Computed values

| Crystal | Symmetry | Method | Result |
|---|---|---|---|
| CaLa2Ga6 | No. 191 | r2SCAN | electrons per atom (filled shells, La 5d) 2.0; band centre from the Fermi level (filled shells, La 5d) -1.83 eV; electrons per atom (filled shells, La 4f) 0.1; band centre from the Fermi level (filled shells, La 4f) -1.51 eV; electrons per atom (filled shells, Ga 4s) 1.0; band centre from the Fermi level (filled shells, Ga 4s) -6.69 eV |
| Ta4Nb3Mo2 | P-1 | r2SCAN | electrons per atom (filled shells, Ta 5d) 3.9; band centre from the Fermi level (filled shells, Ta 5d) -1.88 eV; electrons per atom (filled shells, Nb 4d) 4.3; band centre from the Fermi level (filled shells, Nb 4d) -1.83 eV; electrons per atom (filled shells, Mo 4d) 5.3; band centre from the Fermi level (filled shells, Mo 4d) -1.99 eV |
| NbRhZn | P-62m | r2SCAN | electrons per atom (filled shells, Nb 4d) 4.4; band centre from the Fermi level (filled shells, Nb 4d) -2.28 eV; electrons per atom (filled shells, Rh 4d) 8.4; band centre from the Fermi level (filled shells, Rh 4d) -2.85 eV; electrons per atom (filled shells, Zn 3d) 9.9; band centre from the Fermi level (filled shells, Zn 3d) -7.26 eV |
| Sc5Co6Al | No. 65 | r2SCAN | electrons per atom (filled shells, Sc 3d) 2.0; band centre from the Fermi level (filled shells, Sc 3d) -1.77 eV; electrons per atom (filled shells, Co 3d) 7.9; band centre from the Fermi level (filled shells, Co 3d) -1.68 eV; electrons per atom (filled shells, Al 3p) 2.6; band centre from the Fermi level (filled shells, Al 3p) -3.05 eV |